DFT results

the reaction Ti(HBr)(NH)Br2* → Ti(NH)Br2* + HBr* on N/Ti-terminated TiN(100) | harmonic transition-state theory on rev-vdW-DF2 (remark: this method missed its lab check on barriers; freeing the products takes more than this barrier; a reactant or product has no intact minimum) | log10(k$_f$/s⁻¹) at 200 °C: 11.6 | log10(k$_f$/s⁻¹) at 300 °C: 11.8 | log10(k$_f$/s⁻¹) at 400 °C: 12.0
Ru(OH)F$_4$(ads) → RuOF$_4$(ads) + H(ads) on the Ru(0001) surface | harmonic transition-state theory on rev-vdW-DF2 (remark: this method missed its lab check on barriers) | log10(k$_f$/s⁻¹) at 200 °C: 5.4 | log10(k$_f$/s⁻¹) at 300 °C: 6.8 | log10(k$_f$/s⁻¹) at 400 °C: 7.7 | log10 of the reverse rate constant in s⁻¹ at 300 °C, per site at unit coverages: 4.5
the reaction SiH4* → SiH3* + H* on Rh(111) precovered with 9.9 Si per nm², 1.01 nm² cell | harmonic transition-state theory on RPBE//rev-vdW-DF2 (remark: the reactant is unbound in this method, so this means little) | log10(k$_f$/s⁻¹) at 200 °C: 8.4 | log10(k$_f$/s⁻¹) at 300 °C: 8.9 | log10(k$_f$/s⁻¹) at 400 °C: 9.3
surface dissociation step SiHI$_2$* + * → SiI$_2$* + H* on Ni/Si-terminated NiSi(111) | harmonic transition-state theory on r2SCAN+rVV10//rev-vdW-DF2 (remark: the same calculation in rev-vdW-DF2 missed its lab check on barriers; the surface itself rearranges; no saddle, as the path falls straight to the products) | log10(k$_f$/s⁻¹) at 200 °C: 12.9 | log10(k$_f$/s⁻¹) at 300 °C: 13.0 | log10(k$_f$/s⁻¹) at 400 °C: 13.0
reaction Ir(MeCp)(chd)* → Ir(chd)* + (MeCp)* on Ir(111) precovered with 3.7 NH per nm², 1.61 nm² cell, chd: 1,3-cyclohexadiene | harmonic transition-state theory on rev-vdW-DF2 (remark: this method missed its lab check on clean surfaces' barriers; the search may have missed a lower arrangement of the layer; DFT didn't follow the whole path; may be too fast, as any rise to the separated fragments isn't counted) | log10(k$_f$/s⁻¹) at 200 °C: 2.5 | log10(k$_f$/s⁻¹) at 300 °C: 4.3 | log10(k$_f$/s⁻¹) at 400 °C: 5.6
CH$_3$CH(ads) → CH$_3$C(ads) + H(ads) on the Ni(111) surface | harmonic transition-state theory on optB88-vdW//rev-vdW-DF2 (remark: the same calculation in rev-vdW-DF2 missed its lab check on barriers) | log10(k$_f$/s⁻¹) at 200 °C: 12.0 | log10(k$_f$/s⁻¹) at 300 °C: 12.2 | log10(k$_f$/s⁻¹) at 400 °C: 12.4 | log10 of the reverse rate constant in s⁻¹ at 300 °C, per site at unit coverages: 6.1
cleavage of chlorine from surface-bound Al(CH$_3$)ClI, with Al(CH$_3$)I and Cl both staying adsorbed, on Al$_3$Ti(110) terminated by aluminum | harmonic transition-state theory on optB88-vdW//rev-vdW-DF2 (remark: the same calculation in rev-vdW-DF2 missed its lab check on barriers) | log10(k$_f$/s⁻¹) at 200 °C: 10.6 | log10(k$_f$/s⁻¹) at 300 °C: 11.0 | log10(k$_f$/s⁻¹) at 400 °C: 11.2 | log10 of the reverse rate constant in s⁻¹ at 300 °C, per site at unit coverages: 12.5 | reactive sticking coefficient at 300 °C (log10): 0.0
reaction Mo(PhEt)* → Mo(cyclo[C(CHCH3)CHCHCHCHCH])* + H* on Mo(321), PhEt: ethylbenzene | harmonic transition-state theory on rev-vdW-DF2 (remark: this method missed its lab check on barriers; the barrier may be too low, as DFT didn't follow the whole path) | log10(k$_f$/s⁻¹) at 200 °C: 10.0 | log10(k$_f$/s⁻¹) at 300 °C: 10.6 | log10(k$_f$/s⁻¹) at 400 °C: 11.0 | log10 of the reverse rate constant in s⁻¹ at 300 °C, per site at unit coverages: 5.2